Crystal  System  Functional  Remark  Result
N vacancy close to the GaN(0001)/Al2O3 interface  0.9 Å into the GaN from interface 2, the N face, (000-1), of GaN against Al2O3, at a site bonded to 1 Al + 3 Ga  TASK  one site in one model; one charge is only metastable; the same calculation in HSE06 missed its lab check  energy of the 0/-1 transition level relative to the valence-band edge of GaN 3.54 eV
O vacancy near the interface of a SiO2 layer on the polar faces of GaN  4.4 Å into the amorphous SiO2 from interface 1, the Ga face, (0001), of GaN against SiO2, at a site bonded to 2 Si  DFT-HSE06  one site in one model; one charge is only metastable; the defect moves or rebonds away from this site; not converged with the cell's size; this method missed its lab check  energy of the +2/0 transition level relative to the valence-band edge of GaN 3.71 eV; E_C − E_t (+2/0, GaN) -0.50 eV; E_t − E_v (+2/0), a-SiO2 4.77 eV; separation between the amorphous SiO2 conduction-band edge and the +2/0 trap level, E_C − E_t 2.70 eV
N dangling bond (backed by two Si) near the interface of Si3N4 on the polar faces of GaN  3.4 Å into the amorphous Si3N4 from interface 2, the N face, (000-1), of GaN against Si3N4  DFT-HSE06  one site in one model; this method missed its lab check  energy of the 0/-1 transition level relative to the valence-band edge of GaN 1.71 eV; E_C − E_t (0/-1, GaN) 1.50 eV; E_t − E_v (0/-1), a-Si3N4 1.33 eV; separation between the amorphous Si3N4 conduction-band edge and the 0/-1 trap level, E_C − E_t 3.12 eV
vacant N site close to the coherent, pseudomorphic Al0.25Ga0.75N/GaN(0001) interface  4.1 Å into the Al0.25Ga0.75N from interface 2, the N face, (000-1), of GaN against Al0.25Ga0.75N, at a site bonded to 1 Al + 3 Ga  TASK  one site in one model; the same calculation in HSE06 missed its lab check  energy of the +1/0 transition level relative to the valence-band edge of GaN 2.69 eV; energy of the 0/-1 transition level relative to the valence-band edge of GaN 2.86 eV
H interstitial near where Al2SiO5 meets the (0001) face of GaN  5.1 Å into the GaN from interface 2, the N face, (000-1), of GaN against Al2SiO5, bonded to 1 Ga + 1 N at charge +1, bonded to 3 Ga at charge -1  TASK  one site in one model; one charge is only metastable; the same calculation in HSE06 missed its lab check  energy of the +1/0 transition level relative to the valence-band edge of GaN 3.30 eV